Calculated properties

- Co1 Se2 Zr6 (P31m), Se_i^{×} center, 27-atom host supercell: PBEsol (remark: doubtful: a reported test of magnetic order or of stability may not show what is said of it) maximum host-atom displacement 2.278 Å